Computed values

compound & functional & length of the reacting C–H bond in the first reactant [angstrom] & C–H Mayer bond order in the first reactant (reacting bond) & first reactant's Hirshfeld charge on aluminum [e] & partial charge on the reacting carbon atom of the first reactant (Hirshfeld) [e] \\
\hline
the gas-phase abstraction Al(CH3)3 + CH3 → Al(CH2)(CH3)2 + CH4 & ωB97X-D3(BJ) & 1.10 & 0.94 & 0.59 & -0.32 \\